DFT results

CrW3V4 (P4/mmm, #123), (110) facet, 10.7 Å film by r²SCAN+rVV10 => DOS within ~0.2 eV of EF 0.897 states/eV per atom
La2In (Pnma) by BLYP (remark: doubtful: it includes the strain energy of another functional's geometry) => formation energy per atom -0.27 eV atom⁻¹
1T-NbS2 (P-3m1), Se substituting for S, 1 in 18 by OFR2 (remark: doubtful: it includes the strain energy of another functional's geometry) => substitutional energy 0.39 eV
RuMo4Nb5 (P4/mmm, #123), (101) facet, 12.5 Å film by r²SCAN+SOC => vacuum work function 3.56 eV
BiNiLa (F-43m, #216), (110) facet, 9.4 Å film by HSE06 => ionisation energy 3.44 eV
Mo5W2Ta (I4/mmm, #139) by TM => DOS within ~0.4 eV of EF 0.486 states/eV per atom
MgTeO4 (P2/c, #13) by HSE06 => a-axis lattice constant 4.688 Å, cell parameter along the b axis 5.589 Å, c lattice constant 5.019 Å, D_calc 5.461 g/cm^3, nearest-neighbor distance averaged over all atoms 1.905 Å, average distance between Te and its 6 nearest neighbours 1.932 Å
Cu5Ag2 (R-3m, #166), (10-11) facet, 11.5 Å film by r2SCAN => DOS within ~0.2 eV of EF 0.294 states/eV per atom